DFT results

r2SCAN meta-GGA predicts that the 10 O atoms (those within 4 Å of the defect) at an O vacancy (charge 0; the missing O was bonded to 2 In, 1 Ga and 1 Zn; nearest metals Ga at 1.6 Å, Zn at 1.7 Å, In at 2.5 Å, In at 3.2 Å and Ga at 3.8 Å) in a-InGaZnO4 at a low density of 5.24 g/cm³ (remark: not checked against measurements; a learned potential made the glass) has an average initial-state O 1s core-level binding energy shift relative to the same atoms in the defect-free structure of -0.16 eV.